[r2SCAN shifted to the HSE06 gap] calcium gallium sulfide CaGa4S7 [Pmn21]: index of refraction along a at a wavelength of 589 nm = 2.37, refractive index nb at 589 nm = 2.30, n (E ∥ c, λ = 589 nm) = 2.30
[r2SCAN+rVV10 shifted to the HSE06 gap] chromium(II) hydrazinium sulfate (Cr(N2H5)2(SO4)2) [P-1]: principal index of refraction at λ = 589 nm with vibration direction 21° from c = 1.60, index of refraction at 31° to the b-axis for a wavelength of 589 nm = 1.61, refractive index at 589 nm in a direction 25° from the a axis = 1.62
[r2SCAN shifted to the HSE06 gap] thallium calcium tantalum oxide TlCa2TaO6 [R3]: ordinary-ray index of refraction at a wavelength of 589 nm = 2.16, n (E ∥ c, λ = 589 nm) = 2.09
[r2SCAN shifted to the HSE06 gap with spin–orbit coupling] Au4AtCl3 [Cmm2]: index of refraction along a at a wavelength of 589 nm = 2.81, refractive index nb at 589 nm = 2.81, n (E ∥ c, λ = 589 nm) = 2.61
[r2SCAN shifted to the HSE06 gap] Sb2O5 [Cmcm]: index of refraction along a at a wavelength of 589 nm = 1.90, refractive index nb at 589 nm = 1.98, n (E ∥ c, λ = 589 nm) = 2.04 [measured: Sb2O5 (C2/c): refractive index 2 (at 589 nm); Sb2O5 (phase not stated): refractive index 2 (mean index)]
[r2SCAN shifted to the HSE06 gap] bismuth americium oxide BiAmO3 [C2/m]: 589 nm index of refraction with vibration direction nearly normal to (001) = 2.38, refractive index at 589 nm in a direction 5° from the a axis = 2.54, refractive index nb at 589 nm = 2.55
[r2SCAN+U shifted to the HSE06 gap] F3KOV [Pnma]: index of refraction along a at a wavelength of 589 nm = 1.52, refractive index nb at 589 nm = 1.49, n (E ∥ c, λ = 589 nm) = 1.75
[r2SCAN shifted to the HSE06 gap] potassium lutetium oxide KLuO2 [R-3m]: ordinary-ray index of refraction at a wavelength of 589 nm = 1.88, n (E ∥ c, λ = 589 nm) = 1.81
[r2SCAN shifted to the HSE06 gap] Ca3Ge2Li4N6 [C2/m]: principal index of refraction at λ = 589 nm with vibration direction 31° from c = 2.20, refractive index at 589 nm in a direction 29° from the a axis = 2.27, refractive index nb at 589 nm = 2.27
[r2SCAN shifted to the HSE06 gap] sodium erbium yttrium sulfide Na2ErYS4 [P2/m]: refractive index n for 589 nm light polarised normal to (001) = 2.22, refractive index nb at 589 nm = 2.35, index of refraction along a at a wavelength of 589 nm = 2.35
[r2SCAN+rVV10 shifted to the HSE06 gap] NaTl2F3 [Immm]: index of refraction along a at a wavelength of 589 nm = 2.54, refractive index nb at 589 nm = 2.18, n (E ∥ c, λ = 589 nm) = 2.01
[r2SCAN shifted to the HSE06 gap] lanthanum zirconate (La2Zr2O7) [Cmc21]: index of refraction along a at a wavelength of 589 nm = 2.08, refractive index nb at 589 nm = 2.06, n (E ∥ c, λ = 589 nm) = 2.05
[r2SCAN+U shifted to the HSE06 gap] sodium titanium chloride Na2Ti3Cl8 [C2/m]: refractive index n for 589 nm light polarised normal to (001) = 1.73, index of refraction along a at a wavelength of 589 nm = 1.79, refractive index nb at 589 nm = 1.81
[r2SCAN shifted to the HSE06 gap] F3O3Ru2 [R-3]: ordinary-ray index of refraction at a wavelength of 589 nm = 4.47, n (E ∥ c, λ = 589 nm) = 2.96
[r2SCAN+rVV10 shifted to the HSE06 gap] sodium tellurate dihydrate (Na2H4TeO6) [C2/c]: refractive index nb at 589 nm = 1.63, refractive index at 589 nm in a direction 20° from the a axis = 1.64, principal index of refraction at λ = 589 nm with vibration direction 15° from c = 1.67
[r2SCAN+U shifted to the HSE06 gap] zinc scandium chromium oxide ZnScCrO4 [Imma]: index of refraction along a at a wavelength of 589 nm = 2.05, refractive index nb at 589 nm = 2.05, n (E ∥ c, λ = 589 nm) = 2.04
[r2SCAN+rVV10 shifted to the HSE06 gap] rubidium sodium vanadium selenide Rb2NaVSe4 [Fddd]: index of refraction along a at a wavelength of 589 nm = 2.57, refractive index nb at 589 nm = 2.50, n (E ∥ c, λ = 589 nm) = 2.46
[r2SCAN shifted to the HSE06 gap] magnesium aluminum protactinium sulfide Mg2AlPaS6 [R3]: ordinary-ray index of refraction at a wavelength of 589 nm = 2.67, n (E ∥ c, λ = 589 nm) = 2.69
[r2SCAN+rVV10 shifted to the HSE06 gap] C15H8Br2O3 [P-1]: refractive index at 589 nm in a direction 14° from the a axis = 1.57, index of refraction at 19° to the b-axis for a wavelength of 589 nm = 2.02, principal index of refraction at λ = 589 nm with vibration direction 15° from c = 2.48
[r2SCAN shifted to the HSE06 gap] Cs2AgSc3F12 [R-3m]: ordinary-ray index of refraction at a wavelength of 589 nm = 1.48, n (E ∥ c, λ = 589 nm) = 1.53
[r2SCAN+rVV10 shifted to the HSE06 gap] C12H24Al2F12N24Zn3 [R-3]: ordinary-ray index of refraction at a wavelength of 589 nm = 1.58, n (E ∥ c, λ = 589 nm) = 1.68
[r2SCAN+rVV10 shifted to the HSE06 gap] Cs(C2HO4)(C2H2O4)·2H2O [P-1]: refractive index at 589 nm in a direction 30° from the a axis = 1.50, principal index of refraction at λ = 589 nm with vibration direction 13° from c = 1.59, index of refraction at 36° to the b-axis for a wavelength of 589 nm = 1.67
[r2SCAN shifted to the HSE06 gap] CaCuFSe [P4/nmm]: ordinary-ray index of refraction at a wavelength of 589 nm = 2.57, n (E ∥ c, λ = 589 nm) = 2.41
[r2SCAN+rVV10 shifted to the HSE06 gap] K3SbTb2Te6 [C2/m]: refractive index n for 589 nm light polarised normal to (001) = 2.90, index of refraction along a at a wavelength of 589 nm = 3.49, refractive index nb at 589 nm = 3.49
[r2SCAN shifted to the HSE06 gap] potassium nickel neptunium oxide K2NiNp3O12 [C2/m]: index of refraction along a at a wavelength of 589 nm = 2.12, refractive index n for 589 nm light polarised normal to (001) = 2.14, refractive index nb at 589 nm = 2.15
[r2SCAN+rVV10 shifted to the HSE06 gap] K6SBr2Cl2 [C2/m]: refractive index nb at 589 nm = 1.61, refractive index at 589 nm in a direction 26° from the a axis = 1.63, principal index of refraction at λ = 589 nm with vibration direction 46° from c = 1.65
[r2SCAN+rVV10 shifted to the HSE06 gap] NdBr2Cl [Cmcm]: index of refraction along a at a wavelength of 589 nm = 2.09, refractive index nb at 589 nm = 1.98, n (E ∥ c, λ = 589 nm) = 2.09
[r2SCAN+U shifted to the HSE06 gap] thallium copper manganese chloride Tl3CuMn2Cl9 [C2/m]: principal index of refraction at λ = 589 nm with vibration direction 13° from c = 2.00, refractive index at 589 nm in a direction 10° from the a axis = 2.32, refractive index nb at 589 nm = 3.62
[r2SCAN+U shifted to the HSE06 gap] chromium titanium oxide Cr2Ti6O15 [P-1]: index of refraction at 21° to the b-axis for a wavelength of 589 nm = 2.41, principal index of refraction at λ = 589 nm with vibration direction 52° from c = 2.47, principal index of refraction at λ = 589 nm with vibration direction 39° from c = 2.57
[r2SCAN shifted to the HSE06 gap] BaHo2PdO5 [P4/mbm]: ordinary-ray index of refraction at a wavelength of 589 nm = 2.16, n (E ∥ c, λ = 589 nm) = 2.27
[r2SCAN shifted to the HSE06 gap] rubidium tetrafluoroaluminate (RbAlF4) [I4/mcm]: ordinary-ray index of refraction at a wavelength of 589 nm = 1.41, n (E ∥ c, λ = 589 nm) = 1.40
[r2SCAN shifted to the HSE06 gap] barium silver fluoride BaAg3F6 [Cmmm]: index of refraction along a at a wavelength of 589 nm = 1.00, refractive index nb at 589 nm = 1.22, n (E ∥ c, λ = 589 nm) = 0.76